Computed values

| compound | space group | functional | bulk modulus K [GPa] | observed |
|---|---|---|---|---|
| monoclinic Fe2CoPt | P2/m, monoclinic | PET-OMat-S (machine-learned potential) | 158 | - |
| hexagonal ordered Sn0.5Ge0.5 | P63mc, hexagonal | rev-vdW-DF2 | 44 | - |
| osbornite (TiN) | - | GGA-PBEsol | 301 | bulk modulus = 325 GPa (cubic) |
| B1 TiC | - | AM05 | 267 | bulk modulus = 242 GPa (rock-salt) |